DFT results

Q: What does DD-PBE0 give for amorphous Ga2O3 after uptake of one water molecule (molecular, or dissociative to give two OH) (at a site beside a void where it rests at charge 0 as two hydroxyls, with O bonded to Ga at 1.89 Å, Ga at 1.92 Å, and O bonded to Ga at 1.93 Å, Ga at 2.14 Å, Fermi level at the conduction band minimum, against water vapour) (remark: a learned potential made the glass; not checked against measurements, and a related check on crystals missed; without dispersion; one site in one model)?
A: The formation energy in charge state 0 is -1.51 eV.

Q: What does HSE06 give for an O vacancy near the interface of HfO2/SiO2 on Si(001) (0.1 Å into the amorphous HfO2 from interface 2, the first interface of SiO2 with HfO2, at a site bonded to 2 Hf + 1 Si, Fermi level at the VBM of Si, against O2 molecules) (remark: one site in one model; not converged with the cell's size; not checked against measurements)?
A: The defect formation energy in charge state -1 is 7.01 eV.

Q: What does optB88-vdW//rev-vdW-DF2 give for CH3NC(CH3)NC adsorbed on Co/Si-terminated CoSi(100) (remark: the same calculation in rev-vdW-DF2 missed its lab check)?
A: The formation energy taking CH4(g), NH3(g) and H2(g) as reference states is 4.38 eV.

Task: estimate the RPBE//rev-vdW-DF2 result for Al/Ni-terminated NiAl(110) with adsorbed AlFI (remark: the same calculation in rev-vdW-DF2 missed its lab check).
Answer: ΔE_form (ref. Al(s), HF(g), HI(g), H2(g)) -3.04 eV

Task: estimate the PBEsol on r2SCAN geometries result for a single Ta vacancy in amorphous Ta50C25N25 (mean over sites) (remark: not checked against measurements; a learned potential made the glass; sites were chosen for an easy hop of the host's atom).
Answer: formation energy under Ta-rich conditions (μ_Ta set to bulk Ta) 3.18 eV

Task: estimate the HSE06 (relaxed in HSE06) result for F on O's site in amorphous In-Ga-Zn oxide (In:Ga:Zn = 1:2:1) (at an O site originally bonded to Ga at 1.82 Å, Ga at 1.90 Å, In at 2.20 Å, Fermi level at the conduction band minimum, against ½F2 and ½O2) (remark: a learned potential made the glass; not checked against measurements; one site in one model).
Answer: formation energy in charge state +1 -0.66 eV

Q: What does rev-vdW-DF2 give for flake-C13 adsorbed on Mo(321) (flake-C13: three fused rings of six bare carbon atoms, around one that they share) (remark: this method missed its lab check)?
A: The formation energy referenced to gas-phase CH4 and H2 is 16.98 eV.

Q: What does HSE06 give for N occupying the oxygen site in a-InGaZnO4 cooled from the melt at 270 K/ps (mean over 4 sites with 2 In + 1 Ga around the defect's anion, Fermi level at the conduction band minimum, against ½N2 and ½O2) (remark: a learned potential made the glass; not checked against measurements, and a related check on crystals missed; a single hole may be bound too weakly)?
A: The formation energy in charge state 0 is 4.67 eV.